{"formula": "amorphous InGaZnO4 (cooled at 3 K/ps)", "case": "Zn atom (neighbours O at 2.02, 2.06, 2.07 and 2.12 Å; H at 1.72 Å; nearest metal Zn at 2.82 Å; 1.72 Å from the defect) at an O vacancy holding one H (charge +1; as H on metal; the missing O was bonded to 2 Ga and 1 Zn; nearest metals Ga at 1.8 Å, Ga at 2.0 Å, Zn at 2.7 Å, Zn at 2.9 Å and Zn at 3.2 Å)", "xc": "r2SCAN", "remark": "such values missed their lab check; a learned potential made the glass", "quadrupole coupling C_Q of ⁶⁷Zn [MHz]": 17.3, "field-gradient asymmetry η": 0.23}